Task: estimate the r²SCAN ΔSCF on r²SCAN+rVV10 geometries result for a C atom (bonded to H, N and 2 C; one of 2 alike) of intact adsorbed SiH3(NiPr2) on clean Si(100)-p(2×2) with buckled dimers (surface coverage 0.85 nm⁻²) (remark: its lab check passed, but had no case like this; at best metastable, as a reacted form is lower).
Answer: C 1s binding energy (referenced to the vacuum level of the adsorbate-free surface, calibrated to one measured line) 291.16 eV

Task: estimate the PBEsol ΔSCF on r²SCAN+rVV10 geometries result for a C atom (in a molecule with no bond to the surface; bonded to 3 H and C; one of 4 alike) of intact adsorbed SiH2(NEt2)2 on (101)-oriented α-cristobalite SiO2 with a single-silanol surface concentration of 4.9 × 10¹⁴ cm⁻² (surface coverage 0.61 nm⁻²) (remark: its lab check passed, but had no case like this).
Answer: C 1s binding energy (referenced to the vacuum level of the adsorbate-free surface, calibrated to one measured line) 290.57 eV

Q: What does HSE06 ΔSCF on r²SCAN+rVV10 geometries give for a C atom (bonded to O and W; one of 5 alike) of intact adsorbed W(CO)6 on hydroxylated monoclinic HfO2(-111), with 2.3 terminal OH and 2.3 bridging OH per nm² (coverage 0.76 per nm²) (remark: its lab check passed, but had no case like this; a bond of the surface opens)?
A: The C 1s binding energy (referenced to the vacuum level of the adsorbate-free surface, calibrated to one measured line) is 291.98 eV.

Task: estimate the RPBE ΔSCF on r²SCAN+rVV10 geometries result for a C atom (in C4H10AlO; bonded to 3 H and Al) of reacted AlMe2(OiPr) (split into C4H10AlO (on Mo) and CH3 (on Mo)) on clean Mo(110) surface (surface coverage 0.89 nm⁻²) (remark: its lab check passed, but had no case like this; other products may be lower; the hole is probably overscreened in this small cell; a charge-transfer final state, so the main line may lie higher).
Answer: C 1s core-electron binding energy (CEBE) from E_F on a scale anchored to one measured line 283.83 eV

Q: What does PBEsol ΔSCF on r²SCAN+rVV10 geometries give for a C atom (in C5H9N2, which has no bond to the surface; bonded to 3 H and N; one of 2 alike) of reacted 1,3-dimethylimidazol-2-ylidene (turned into C5H9N2 (with H from the slab, with no bond to the surface)) on Ru(0001) with 1 ML of H in fcc sites (surface coverage 0.99 nm⁻²) (remark: its lab check passed, but had no case like this; other products may be lower; the hole is probably overscreened in this small cell; a charge-transfer final state, so the main line may lie higher)?
A: The C 1s core-electron binding energy (CEBE) from E_F on a scale anchored to one measured line is 287.22 eV.

Q: What does HSE06 ΔSCF on r²SCAN+rVV10 geometries give for a C atom (in C12H31N4W; bonded to N and 3 C; one of 2 alike) of reacted W(NtBu)2(NMe2)2 (turned into C12H31N4W (with H from the slab, on O)) on amorphous Al2O3 with 7.2 OH per nm² (coverage 0.45 per nm²) (remark: its lab check passed, but had no case like this; one small patch, and a learned potential made the glass; the surface is metastable, as it has a lower form; other products may be lower)?
A: The C 1s binding energy (referenced to the vacuum level of the adsorbate-free surface, calibrated to one measured line) is 291.48 eV.

Task: estimate the RPBE ΔSCF on r²SCAN+rVV10 geometries result for a C atom (bonded to H and 2 C, and to W of the surface; C-C 1.43 to 1.47 Å, C-surface W 2.20 Å; one of 3 alike) of intact adsorbed benzene on clean W(110) surface (surface coverage 0.88 nm⁻²) (remark: its lab check passed, but had no case like this).
Answer: C 1s core-electron binding energy (CEBE) from E_F on a scale anchored to one measured line 283.87 eV

Task: estimate the HSE06 ΔSCF on r²SCAN+rVV10 geometries result for a C atom (in C6H18HfN3; bonded to 2 H, N and C; one of 2 alike) of the adsorbed product of the step N-Hf(NEtMe)3* + NH3 → N-Hf(NH2)(NEtMe)2* + HNEtMe (earlier: Hf(NEtMe)4 binds at N-H and loses NEtMe as HNEtMe) on β-Si3N4(0001) with 6.0 NH2 and 6.0 NH per nm² (coverage 0.67 per nm²) (remark: its lab check passed, but had no case like this; the product may have lower forms).
Answer: C 1s binding energy (referenced to the vacuum level of the adsorbate-free surface, calibrated to one measured line) 289.19 eV